DFT results

LiPt (space group P63/mmc), (0001) surface, another cut
functional: DFT-PBE
surface energy γ: 1.39 J m⁻²

NbSn2 (space group Fddd, orthorhombic), (011) facet
functional: r2SCAN+rVV10
surface energy γ: 1.30 J m⁻²

BaBiSbZn (space group I4/mmm, tetragonal), (107) facet
functional: r2SCAN+rVV10
surface energy γ: 0.66 J m⁻²

Co2O4Zn (space group Fd-3m, cubic), (100) facet, ISPIN = 1
functional: DFT-r2SCAN
surface energy γ: 3.20 J m⁻²